{"formula": "rhombohedral InScO₃ (indium scandium oxide)", "sg": "No. 155", "case": "V_In× center, 40 atoms per supercell, pure elements as reference", "xc": "PBEsol", "E_form [eV]": 8.4}
{"formula": "monoclinic Mg₃Cd₃S₄Se₂", "sg": "No. 8", "case": "Cd_Mg× center (next to 5 S and 1 Se), 36 atoms per supercell, pure elements as reference", "xc": "MACE-MPA-0 (machine-learned potential)", "E_form [eV]": 1.7}
{"formula": "SnSiC2", "sg": "P3m1", "case": "neutral C vacancy (site 1 of 6), 36-atom cell, from the pure elements", "xc": "SevenNet-0 (machine-learned potential)", "E_form [eV]": -0.4}
{"formula": "willemite-II Si₃N₄", "case": "V_Si× center, supercell of 28 atoms, under silicon-rich conditions", "xc": "rSCAN", "remark": "doubtful: it includes the strain energy of another functional's geometry", "E_form [eV]": 10.6}
{"formula": "cubic Ca-Au compound CaAu₅", "sg": "No. 216", "case": "V_Au× center (16-fold site), supercell of 24 atoms, under calcium-rich conditions", "xc": "PBE", "remark": "doubtful: it includes the strain energy of another functional's geometry", "E_form [eV]": 0.5}
{"formula": "orthorhombic HfZrTi₂O₈ (hafnium zirconium titanium oxide)", "sg": "No. 25", "case": "V_O× center (site 5 of 8), 24 atoms per supercell, pure elements as reference", "xc": "PBE", "E_form [eV]": 6.1}
{"formula": "CdZn5", "sg": "P-6m2", "case": "neutral Zn vacancy (site 2 of 3), 24-atom cell, Cd-rich", "xc": "r2SCAN", "E_form [eV]": 0.2}
{"formula": "AlB2-type TiB2", "sg": "P6/mmm", "case": "neutral Ti vacancy, 24-atom cell, B-rich", "xc": "MS2", "remark": "doubtful: it includes the strain energy of another functional's geometry", "E_form [eV]": 2.3}
{"formula": "tetragonal TiSnS₄ (titanium tin sulfide)", "sg": "No. 82", "case": "Ti_Sn× center, 30 atoms per supercell, pure elements as reference", "xc": "PBE", "remark": "doubtful: it includes the strain energy of another functional's geometry", "E_form [eV]": -2.8}
{"formula": "ferroelectric NaNO₂", "case": "Naᵢ× center, 32 atoms per supercell, pure elements as reference", "xc": "PBEsol", "E_form [eV]": 0.0}
{"formula": "trigonal HfMoCN", "sg": "No. 143", "case": "Mo_Hf× center (3-fold site), 36 atoms per supercell, pure elements as reference", "xc": "PBEsol", "E_form [eV]": 1.7}
{"formula": "rhombohedral ordered AlAs₀.₅Sb₀.₅", "sg": "No. 160", "case": "As_Al× center (next to 3 As and 1 Sb), 28 atoms per supercell, pure elements as reference", "xc": "PBE", "E_form [eV]": 1.6}
{"formula": "HfZr3O8", "sg": "P-42m", "case": "neutral Zr vacancy (site 2 of 2), 24-atom cell, from the pure elements", "xc": "MACE-MPA-0 (machine-learned potential)", "E_form [eV]": 15.4}
{"formula": "TiO₂-II", "sg": "No. 60", "case": "V_Ti× center, supercell of 24 atoms, under oxygen-rich conditions", "xc": "r2SCAN", "E_form [eV]": 5.9}
{"formula": "8H-ZnS", "case": "V_S× center (site 3 of 4), supercell of 48 atoms, under zinc-rich conditions", "xc": "PBE+D3(BJ)", "remark": "doubtful: it includes the strain energy of another functional's geometry", "E_form [eV]": 1.8}
{"formula": "trigonal InGaAlAs₃ (indium gallium aluminum arsenide)", "sg": "No. 156", "case": "In_Ga× center, 24 atoms per supercell, pure elements as reference", "xc": "PBE", "E_form [eV]": 0.2}
{"formula": "hexagonal Fe-Pd compound FePd", "sg": "No. 194", "case": "Pd_Fe× center, supercell of 36 atoms, under iron-rich conditions", "xc": "PBEsol", "E_form [eV]": -0.5}
{"formula": "monoclinic BiSbSeTe₂", "sg": "No. 8", "case": "V_Sb× center (site 1 of 2), 30 atoms per supercell, pure elements as reference", "xc": "LDA", "remark": "doubtful: it includes the strain energy of another functional's geometry", "E_form [eV]": 2.2}
{"formula": "orthorhombic ordered Ga₀.₇₅Al₀.₂₅P", "sg": "No. 25", "case": "Al_Ga× center (site 2 of 2), 32 atoms per supercell, pure elements as reference", "xc": "PBEsol", "E_form [eV]": -0.3}
{"formula": "trigonal Pb₂CdS₂Se", "sg": "No. 156", "case": "Se_Pb× center (next to 6 S), 24 atoms per supercell, pure elements as reference", "xc": "PET-OMAD-S (machine-learned potential)", "E_form [eV]": 1.8}
{"formula": "rhombohedral ordered Hf₀.₆Ti₀.₄N", "sg": "No. 166", "case": "V_Hf× center (site 1 of 2), 40 atoms per supercell, pure elements as reference", "xc": "r2SCAN+SOC", "remark": "doubtful: it includes the strain energy of another functional's geometry", "E_form [eV]": 2.1}
{"formula": "trigonal SnGe₂SeTe₂", "sg": "No. 156", "case": "V_Sn× center, 24 atoms per supercell, pure elements as reference", "xc": "PBEsol", "E_form [eV]": 0.9}
{"formula": "Mg4CdSe5", "sg": "Cm", "case": "neutral Se vacancy (site 1 of 5), 30-atom cell, from the pure elements", "xc": "PW91", "remark": "doubtful: it includes the strain energy of another functional's geometry", "E_form [eV]": 3.3}
{"formula": "trigonal GeSi₁₁", "sg": "No. 156", "case": "Si_Ge× center, supercell of 48 atoms, under silicon-rich conditions", "xc": "PW91", "remark": "doubtful: it includes the strain energy of another functional's geometry", "E_form [eV]": 0.2}